Computed values

Q: What does MACE-MPA-0+D3(BJ) (machine-learned potential) give for GeBiTe3 (space group P-31m)?
A: The elastic constant C44 is 17.27 GPa, the highest zone-centre vibration of the computed cell is 265.8 cm⁻¹ and the Poisson's ratio (Hill average) is 0.297.

Task: estimate the MACE-MPA-0 (machine-learned potential) result for La4Ag2O (space group I4/mmm).
Answer: elastic constant C44 14.29 GPa, Poisson's ratio (Hill average) 0.351, longitudinal speed of sound in a polycrystal 3.375 km/s, transverse speed of sound in a polycrystal 1.615 km/s and elastic Debye temperature 178.9 K

Task: estimate the Stillinger-Weber (force field) result for Cd3ZnS3Te (space group P3m1).
Answer: elastic constant C44 28.70 GPa, Poisson's ratio (Hill average) 0.295, longitudinal speed of sound in a polycrystal 4.714 km/s, transverse speed of sound in a polycrystal 2.542 km/s and elastic Debye temperature 287.6 K

Task: estimate the MACE-MPA-0 (machine-learned potential) result for FePtCu2 (space group P4mm).
Answer: elastic constant C44 94.70 GPa, Poisson's ratio (Hill average) 0.317, longitudinal speed of sound in a polycrystal 4.620 km/s, transverse speed of sound in a polycrystal 2.392 km/s and elastic Debye temperature 337.7 K

Task: estimate the SevenNet-l3i5 (machine-learned potential) result for YFeB (space group P4/nmm).
Answer: elastic constant C44 29.97 GPa, Poisson's ratio (Hill average) 0.260, longitudinal speed of sound in a polycrystal 5.027 km/s, transverse speed of sound in a polycrystal 2.862 km/s and elastic Debye temperature 375.9 K

Task: estimate the PET-OMAD-S (machine-learned potential) result for Zr4IrGa (space group I422).
Answer: elastic constant C44 37.68 GPa, Poisson's ratio (Hill average) 0.408, longitudinal speed of sound in a polycrystal 4.071 km/s, transverse speed of sound in a polycrystal 1.607 km/s and elastic Debye temperature 201.8 K

Q: What does PET-OMAD-S (machine-learned potential) give for Zr4Ru (space group I4/m)?
A: The elastic constant C44 is 45.13 GPa, the Poisson's ratio (Hill average) is 0.328, the longitudinal speed of sound in a polycrystal is 4.492 km/s, the transverse speed of sound in a polycrystal is 2.274 km/s and the elastic Debye temperature is 279.9 K.

Task: estimate the PET-OMAD-S (machine-learned potential) result for Ti6SnSb2 (space group P-62m).
Answer: elastic constant C44 55.23 GPa, Poisson's ratio (Hill average) 0.360, longitudinal speed of sound in a polycrystal 4.949 km/s, transverse speed of sound in a polycrystal 2.312 km/s and elastic Debye temperature 293.4 K

Q: What does MACE-MPA-0 (machine-learned potential) give for YNi2Cu4 (space group I4/mmm)?
A: The elastic constant C44 is 44.89 GPa, the Poisson's ratio (Hill average) is 0.330, the longitudinal speed of sound in a polycrystal is 4.681 km/s, the transverse speed of sound in a polycrystal is 2.358 km/s and the elastic Debye temperature is 327.1 K.

Task: estimate the PET-MAD-S 1.6+D3(BJ) (machine-learned potential) result for Cs3InF4 (space group R3m).
Answer: elastic constant C44 9.90 GPa, Poisson's ratio (Hill average) 0.321, longitudinal speed of sound in a polycrystal 2.746 km/s, transverse speed of sound in a polycrystal 1.411 km/s and elastic Debye temperature 158.6 K

Q: What does SevenNet-0 (machine-learned potential) give for Ba3SiGe2O9 (space group R-3m)?
A: The elastic constant C44 is 45.27 GPa, the highest zone-centre vibration of the computed cell is 677.3 cm⁻¹, the energy of mixing from BaSiO3 and BaGeO3 in the R-3m structure is -16.11 meV/atom, the Poisson's ratio (Hill average) is 0.273, the longitudinal speed of sound in a polycrystal is 5.668 km/s and the transverse speed of sound in a polycrystal is 3.168 km/s.

Task: estimate the rVV10 result for Mn3PtS8 (space group R-3m).
Answer: elastic constant C44 5.81 GPa, largest spin moment on one atom 2.875 μB and Poisson's ratio (Hill average) 0.294

Q: What does MACE-MPA-0 (machine-learned potential) give for LaCoPdSb2 (space group P4/nmm)?
A: The elastic constant C44 is 27.00 GPa, the Poisson's ratio (Hill average) is 0.355, the longitudinal speed of sound in a polycrystal is 3.887 km/s, the transverse speed of sound in a polycrystal is 1.841 km/s and the elastic Debye temperature is 222.1 K.

Q: What does PET-OMat-S (machine-learned potential) give for Ca3STe2 (space group P63/mmc)?
A: The elastic constant C44 is 19.88 GPa, the Poisson's ratio (Hill average) is 0.275, the longitudinal speed of sound in a polycrystal is 4.297 km/s, the transverse speed of sound in a polycrystal is 2.394 km/s and the elastic Debye temperature is 256.4 K.

Q: What does r2SCAN give for SrInAlS4 (space group P4/nbm)?
A: The elastic constant C44 is 15.42 GPa, the Poisson's ratio (Hill average) is 0.266, the longitudinal speed of sound in a polycrystal is 4.387 km/s, the transverse speed of sound in a polycrystal is 2.478 km/s and the elastic Debye temperature is 278.6 K.

Task: estimate the EAM (force field) result for Pt4PdNi5 (space group P4/mmm).
Answer: elastic constant C44 86.42 GPa, Poisson's ratio (Hill average) 0.372, longitudinal speed of sound in a polycrystal 4.227 km/s, transverse speed of sound in a polycrystal 1.910 km/s and elastic Debye temperature 275.0 K

Q: What does PET-OMAD-S (machine-learned potential) give for Sc2ZrAlSi (space group P4/mmm)?
A: The elastic constant C44 is 22.39 GPa, the Poisson's ratio (Hill average) is 0.237, the longitudinal speed of sound in a polycrystal is 6.149 km/s, the transverse speed of sound in a polycrystal is 3.609 km/s and the elastic Debye temperature is 416.3 K.

Q: What does PET-OMat-S (machine-learned potential) give for MnFe2Co2 (space group P3m1)?
A: The elastic constant C44 is 100.9 GPa and the Poisson's ratio (Hill average) is -0.032.

Q: What does PET-OMat-S (machine-learned potential) give for ordered Cd0.75Zn0.25Te (space group I-42m)?
A: The elastic constant C44 is 20.97 GPa, the Poisson's ratio (Hill average) is 0.319, the longitudinal speed of sound in a polycrystal is 3.201 km/s, the transverse speed of sound in a polycrystal is 1.651 km/s and the elastic Debye temperature is 169.0 K.

Q: What does MACE-MPA-0 (machine-learned potential) give for Zr3In (space group P63/mmc)?
A: The elastic constant C44 is 44.62 GPa, the Poisson's ratio (Hill average) is 0.336, the longitudinal speed of sound in a polycrystal is 4.507 km/s, the transverse speed of sound in a polycrystal is 2.239 km/s and the elastic Debye temperature is 264.9 K.

Q: What does PET-OMat-S (machine-learned potential) give for Cu8Al (space group I4/mmm)?
A: The elastic constant C44 is 76.88 GPa, the Poisson's ratio (Hill average) is 0.339, the longitudinal speed of sound in a polycrystal is 4.980 km/s, the transverse speed of sound in a polycrystal is 2.458 km/s and the elastic Debye temperature is 358.2 K.

Q: What does PET-OMat-S (machine-learned potential) give for CaNiPd3Ga6 (space group P-6m2)?
A: The elastic constant C44 is 37.36 GPa, the highest zone-centre vibration of the computed cell is 198.7 cm⁻¹, the energy of mixing from CaPd4Ga6 and CaNi4Ga6 in the P-6m2 structure is -12.55 meV/atom, the Poisson's ratio (Hill average) is 0.387, the longitudinal speed of sound in a polycrystal is 4.154 km/s and the transverse speed of sound in a polycrystal is 1.786 km/s.

Task: estimate the MACE-MPA-0 (machine-learned potential) result for ScGeNbO6 (space group P42nm).
Answer: elastic constant C44 86.12 GPa and Poisson's ratio (Hill average) 0.282

Q: What does PET-OMat-S (machine-learned potential) give for Ag4Si (space group P-421c)?
A: The elastic constant C44 is 39.63 GPa, the Poisson's ratio (Hill average) is 0.312, the longitudinal speed of sound in a polycrystal is 3.598 km/s, the transverse speed of sound in a polycrystal is 1.882 km/s and the elastic Debye temperature is 239.9 K.

Q: What does PET-OMat-S (machine-learned potential) give for Mo3Cr4 (space group I4/mmm)?
A: The elastic constant C44 is 77.95 GPa, the Poisson's ratio (Hill average) is 0.314, the longitudinal speed of sound in a polycrystal is 6.417 km/s, the transverse speed of sound in a polycrystal is 3.340 km/s and the elastic Debye temperature is 467.7 K.

Task: estimate the SevenNet-0 (machine-learned potential) result for Hf2TiSi2 (space group P4/mbm).
Answer: elastic constant C44 69.92 GPa, Poisson's ratio (Hill average) 0.326, longitudinal speed of sound in a polycrystal 5.007 km/s, transverse speed of sound in a polycrystal 2.545 km/s and elastic Debye temperature 328.1 K

Q: What does MACE-MPA-0 (machine-learned potential) give for Ca3PdGa3Ge2 (space group P-62m)?
A: The elastic constant C44 is 42.76 GPa, the Poisson's ratio (Hill average) is 0.258, the longitudinal speed of sound in a polycrystal is 4.298 km/s, the transverse speed of sound in a polycrystal is 2.456 km/s and the elastic Debye temperature is 294.7 K.

Q: What does r2SCAN give for NaGaTe2 (space group I-42d)?
A: The elastic constant C44 is 13.35 GPa, the Poisson's ratio (Hill average) is 0.364, the longitudinal speed of sound in a polycrystal is 2.800 km/s, the transverse speed of sound in a polycrystal is 1.293 km/s and the elastic Debye temperature is 134.3 K.

Q: What does PET-OMAD-S (machine-learned potential) give for Sc2AuGa3 (space group P3m1)?
A: The elastic constant C44 is 63.18 GPa, the Poisson's ratio (Hill average) is 0.259, the longitudinal speed of sound in a polycrystal is 4.621 km/s, the transverse speed of sound in a polycrystal is 2.636 km/s and the elastic Debye temperature is 334.1 K.

Q: What does MACE-MPA-0 (machine-learned potential) give for Sr2NiGe (space group R3m)?
A: The elastic constant C44 is 6.35 GPa and the Poisson's ratio (Hill average) is 0.309.

Task: estimate the SevenNet-l3i5+D3(BJ) (machine-learned potential) result for SnP2O6F2 (space group P-3).
Answer: elastic constant C44 15.94 GPa and Poisson's ratio (Hill average) 0.139

Q: What does PET-OMat-S (machine-learned potential) give for GaAl3PSb3 (space group R3m)?
A: The elastic constant C44 is 25.81 GPa, the Poisson's ratio (Hill average) is 0.267, the Vickers hardness (empirical estimate) is 4.341 GPa, the longitudinal speed of sound in a polycrystal is 4.713 km/s, the transverse speed of sound in a polycrystal is 2.659 km/s and the elastic Debye temperature is 290.3 K.